{"formula": "C6H6Cl2CuN4", "sg": "P21", "xc": "r2SCAN+rVV10", "me* (DOS) [m0]": 25, "CB effective density of states at room temperature [cm⁻³]": 3.1e+21, "energy of the next same-spin conduction band above the lowest conduction band [eV]": 0.00, "valence-band hole effective mass [m0]": 14, "DOS effective mass m*_DOS (holes) [m0]": 11, "300 K effective density of valence-band states NV [cm⁻³]": 8.8e+20}
{"formula": "triclinic H1 Mg1 Na3 O8 P2", "sg": "P1̄", "xc": "DFT (r2SCAN)", "me* (DOS) [m0]": 0.49, "CB effective density of states at room temperature [cm⁻³]": 8.6e+18, "energy separation to the next conduction band [eV]": 3.09, "valence-band hole effective mass [m0]": 3.1, "DOS effective mass m*_DOS (holes) [m0]": 5.2, "300 K effective density of valence-band states NV [cm⁻³]": 3e+20}
{"formula": "orthorhombic Ba3 Cr2 La2 O15 Ti3", "sg": "Cmmm", "xc": "r2SCAN+U", "me* (DOS) [m0]": 5.3, "CB effective density of states at room temperature [cm⁻³]": 3e+20, "energy of the next same-spin conduction band above the lowest conduction band [eV]": 0.00, "valence-band hole effective mass [m0]": 6.9, "DOS effective mass m*_DOS (holes) [m0]": 10, "300 K effective density of valence-band states NV [cm⁻³]": 8.2e+20}
{"formula": "orthorhombic Pu1 S3 Sc1", "sg": "Pnma", "xc": "DFT (r2SCAN)", "me* (DOS) [m0]": 9.1, "CB effective density of states at room temperature [cm⁻³]": 6.9e+20, "energy of the next same-spin conduction band above the lowest conduction band [eV]": 0.00, "spin splitting between the conduction band edges [eV]": 0.77, "valence-band hole effective mass [m0]": 8.5, "DOS effective mass m*_DOS (holes) [m0]": 4.3}
{"formula": "rhombohedral Co3 Cu1 Mg2 O8", "sg": "R3m", "xc": "r2SCAN+U", "me* (DOS) [m0]": 11, "CB effective density of states at room temperature [cm⁻³]": 8.8e+20, "energy of the next same-spin conduction band above the lowest conduction band [eV]": 0.07, "spin splitting between the conduction band edges [eV]": 1.91, "valence-band hole effective mass [m0]": 5.7, "DOS effective mass m*_DOS (holes) [m0]": 5.2}
{"formula": "monoclinic Ca2 Nb1 O6 Y1", "sg": "C2/m", "xc": "DFT (r2SCAN)", "me* (DOS) [m0]": 1.2, "CB effective density of states at room temperature [cm⁻³]": 3.3e+19, "energy separation to the next conduction band [eV]": 0.30, "valence-band hole effective mass [m0]": 4.1, "DOS effective mass m*_DOS (holes) [m0]": 5.2, "300 K effective density of valence-band states NV [cm⁻³]": 3e+20}
{"formula": "monoclinic Cu1 O6 Ru1 Sr2", "sg": "C2/m", "xc": "DFT (r2SCAN)", "me* (DOS) [m0]": 9.0, "CB effective density of states at room temperature [cm⁻³]": 6.8e+20, "energy of the next same-spin conduction band above the lowest conduction band [eV]": 0.10, "valence-band hole effective mass [m0]": 2.7, "DOS effective mass m*_DOS (holes) [m0]": 7.3, "300 K effective density of valence-band states NV [cm⁻³]": 4.9e+20}
{"formula": "monoclinic K3 O6 Sb1 Sr2", "sg": "C2/m", "xc": "DFT (r2SCAN)", "me* (DOS) [m0]": 0.44, "CB effective density of states at room temperature [cm⁻³]": 7.2e+18, "energy separation to the next conduction band [eV]": 2.75, "valence-band hole effective mass [m0]": 4.7, "DOS effective mass m*_DOS (holes) [m0]": 16, "300 K effective density of valence-band states NV [cm⁻³]": 1.6e+21}
{"formula": "Sr2Fe2(PO4)3F2", "sg": "P-1", "xc": "r2SCAN+U", "me* (DOS) [m0]": 5.4, "CB effective density of states at room temperature [cm⁻³]": 3.2e+20, "energy of the next same-spin conduction band above the lowest conduction band [eV]": 0.00, "valence-band hole effective mass [m0]": 11, "DOS effective mass m*_DOS (holes) [m0]": 8.0, "300 K effective density of valence-band states NV [cm⁻³]": 5.7e+20}
{"formula": "MgTe", "sg": "P63/mmc", "xc": "r2SCAN+rVV10", "me* (DOS) [m0]": 0.54, "CB effective density of states at room temperature [cm⁻³]": 1e+19, "energy separation to the next conduction band [eV]": 0.58, "valence-band hole effective mass [m0]": 0.76, "DOS effective mass m*_DOS (holes) [m0]": 1.2, "300 K effective density of valence-band states NV [cm⁻³]": 3.5e+19}
{"formula": "rhombohedral Cd1 Cs4 F6", "sg": "R3̄c", "xc": "DFT (r2SCAN)", "me* (DOS) [m0]": 0.48, "CB effective density of states at room temperature [cm⁻³]": 8.2e+18, "energy separation to the next conduction band [eV]": 1.04, "DOS effective mass m*_DOS (holes) [m0]": 40, "300 K effective density of valence-band states NV [cm⁻³]": 6.3e+21, "energy separation ΔE to the next valence band [eV]": 0.00}
{"formula": "monoclinic F2 Ge1 H4 N2", "sg": "C2/m", "xc": "r2SCAN+rVV10", "me* (DOS) [m0]": 0.43, "CB effective density of states at room temperature [cm⁻³]": 7.1e+18, "energy separation to the next conduction band [eV]": 2.48, "valence-band hole effective mass [m0]": 1.1, "DOS effective mass m*_DOS (holes) [m0]": 6.2, "300 K effective density of valence-band states NV [cm⁻³]": 3.9e+20}